Fe2CoNi2 [R-3m], biaxially strained by -1.5% in the (0001) plane by PBEsol -> εzz (z normal to the (0001) plane) 0.738 %
AgCu2Al3 [P4/mmm] by PBE -> density of states N(E) averaged over approximately EF ± 0.2 eV 0.321 states/eV per atom
InAlSb2 [P3m1], -1.5% biaxial strain in the (0001) plane by r²SCAN -> direction-averaged hole mass mh (harmonic mean) 0.152 m₀
wurtzite magnesium oxide [P63mc], biaxially strained by +2.25% in the (0001) plane by HSE03 -> theoretical band gap Eg 4.49 eV; vs measured: unstrained MgO (phase not stated): band gap = 7.8 eV (bulk value, approximate)
ordered Hf0.5Zr0.5O2 [P-4m2], under uniaxial strain of +1.6% in the [001] direction by HSE06@PBE -> theoretical band gap Eg 6.36 eV
Cu2PtNi [Cmmm] by PET-OMat-S (machine-learned potential) -> volume per atom 12.7 Å³ per atom
HgPbSeTe [R3m] by PBE -> volume per atom 39.2 Å³ per atom
tantalum nitride [I41md], -1.5% biaxial strain in (110), no Poisson relaxation by PBEsol0 -> theoretical Eg^dir 1.874 eV
Ba2BiTaO6 [Amm2], input structure: Amm2 (No. 38) by LDA (remark: doubtful) -> conduction-band effective mass 5.14 m₀
ordered Si0.75Sn0.25 [P-4m2], biaxially strained by -0.8% in the (001) plane by HSE06@PBE -> theoretical band gap Eg 0.67 eV
InB3N4 [P-6m2] by MACE-MPA-0 (machine-learned potential) (remark: doubtful: it includes the strain energy of another functional's geometry) -> E_form 0.95 eV per atom
Pt2RuIrSi4 [Pm], at 12 GPa by MACE-MPA-0 (machine-learned potential) -> volume per atom 14.0 Å³ per atom
copper gallium oxide [R3m] by MACE-MPA-0 (machine-learned potential) -> wavenumber of the lowest-lying optical phonon at the Brillouin zone centre (negative if imaginary) 84.39 cm-1
4H-germanium [P63/mmc] by r²SCAN (remark: without LO-TO splitting) -> ω_max(Γ) 300 cm-1; vs measured: Ge (diamond type, Fd-3m): highest zone-centre phonon = 301 cm⁻¹ (Raman scattering)
InSnO3Br [Pmmm], biaxially strained by +2.4% in the (001) plane by PBE (remark: doubtful) -> density of states N(E) averaged over approximately EF ± 0.2 eV 0.187 states/eV per atom
ordered Na2MgSe0.5S1.5 [Fmm2], under uniaxial strain of +4.5% in the [010] direction by PBEsol -> lattice parameter a 8.722 Å, cell length b 9.270 Å, cell length c 12.73 Å, density 2.037 g/cm³, avg. NN distance rNN 2.636 Å, minimum first-shell distance around Mg 2.539 Å